| Formula | Symmetry | Case | Method | Remark | Result |
|---|---|---|---|---|---|
| CsRbHCl | R3m | (11-20) surface, film 6.8 angstroms in thickness | r2SCAN meta-GGA | - | E_surf 0.24 J/m^2 |
| MoIrAl | Imma | (100) surface, film 13.7 angstroms in thickness | r²SCAN+SOC | - | density of electronic states g(E) within roughly 0.2 eV on either side of the Fermi level 0.627 states/eV per atom |
| Ru2Al3 | I4/mmm | Pt_Ru center, on 1 of 10 sublattice sites | DFT (PBEsol) | - | substitution energy -0.91 eV |
| Cd6Te5Se | Cm | - | DFT-LDA | doubtful: it includes the strain energy of another functional's geometry | formation energy from the elements -0.23 eV per atom |
| distrontium silicate (Sr2SiO4) | Fddd | (010) surface, film 12.7 angstroms in thickness | DFT (PBEsol) | - | electron affinity χ 2.34 eV |
| MnFe2Ni3 | P4/nmm | - | r2SCAN meta-GGA | doubtful: it relaxed to a cell whose proportions differ from the given one's by over 8% | density of electronic states g(E) within roughly 0.4 eV on either side of the Fermi level 0.647 states/eV per atom; spin polarization P close to the Fermi level -55.49 %; maximum spin magnetic moment on a single atom 3.653 μ_B |
| Hg4SeTe3 | Pmn21 | Cl substituting for Se, 1 in 4 | PET-OMat-S (machine-learned potential) | - | substitution energy -0.70 eV |
| Ni3Cu | R-3m | - | DFT (PBEsol) | - | magnetization M 0.38 μB/atom |
| Sr4PSbI2 | P2/m | - | HSE06 hybrid DFT | - | formation energy from the elements -1.55 eV per atom |
| AgIn5 | P4/mmm | Mg substituting for In (site 3 of 3), 1 in 20 | DFT (PBEsol) | - | density of electronic states g(E) within roughly 0.4 eV on either side of the Fermi level 0.417 states/eV per atom |
| Cs2Sr2PAs | P4mm | v_Cs^× center (next to 1 P), periodic cell with 24 atoms | HSE06 hybrid DFT | doubtful: the moment doesn't fit the electron count, so bands are partly filled on this k-mesh | calculated widest band gap in the vicinity of the Fermi level 1.598 eV; calculated energy gap between occupied and unoccupied states 0.000 eV; total magnetization of the cell 0.750 μ_B; maximum spin magnetic moment on a single atom 0.335 μ_B |
| Zr4FeCu3 | P4/mmm | v_Cu^× center (site 1 of 2), periodic cell with 32 atoms | r2SCAN meta-GGA | - | density of electronic states g(E) within roughly 0.4 eV on either side of the Fermi level 0.833 states/eV per atom; spin polarization P close to the Fermi level -8.71 %; maximum spin magnetic moment on a single atom 1.900 μ_B |
| A15 Ti3Pt | - | Mo_Ti center, on 1 of 24 sublattice sites | DFT (PBEsol) | - | density of electronic states g(E) within roughly 0.4 eV on either side of the Fermi level 1.117 states/eV per atom |
| NbAu2 | Cmcm | Pt substituting for Au, 1 in 24 | HSE06 hybrid DFT | - | density of electronic states g(E) within roughly 0.4 eV on either side of the Fermi level 0.371 states/eV per atom |
| Ag2In5 | I4/mmm | Ge substituting for In (site 2 of 3), 1 in 25 | HSE06 hybrid DFT | - | density of electronic states g(E) within roughly 0.4 eV on either side of the Fermi level 0.343 states/eV per atom |
| Ti2Cr2C3N | R-3m | (11-20) surface, film 4.4 angstroms in thickness | r²SCAN+rVV10 | - | E_surf 3.32 J/m^2 |
| AgP2F12 | P-1 | - | r2SCAN meta-GGA | doubtful: the average over energy may be far from the value at the Fermi level itself, and can even change the other way | density of electronic states g(E) within roughly 0.4 eV on either side of the Fermi level 0.197 states/eV per atom |
| YRhPdIn | F-43m | (110) surface, 4.7 Å film | HISS | - | calculated band-gap energy 0.00 eV |
| Pd2In3 | P-3m1 | - | r²SCAN+SOC | - | density of electronic states g(E) within roughly 0.4 eV on either side of the Fermi level 0.266 states/eV per atom |
| K2CaSn2S4 | C2/m | (010) surface, film 6.0 angstroms in thickness | SevenNet-l3i5 (machine-learned potential) | - | E_surf 0.31 J/m^2 |
| MgHfTiAg | Cmm2 | - | r2SCAN meta-GGA | - | compression modulus 87 GPa |
| CuInSn | R-3m | - | r2SCAN meta-GGA | - | volume per atom 21.4 A^3/atom |
| Y3NiAl3 | P-1 | - | HSE06 hybrid DFT | - | density of electronic states g(E) within roughly 0.4 eV on either side of the Fermi level 0.608 states/eV per atom |
| FeCoHfSi2 | I-4m2 | - | DFT (PBEsol) | - | length of lattice vector a 3.751 angstrom; lattice constant c 9.317 angstrom |